Calculated properties

| Crystal | Symmetry | Method | Remark | Highest optical phonon frequency at Γ [cm⁻¹] |
|---|---|---|---|---|
| Cs2Ag3H5 | #12 | r²SCAN | without LO-TO splitting | 1411 |
| ScGeSe3 | #36 | r²SCAN+rVV10 | without LO-TO splitting | 285 |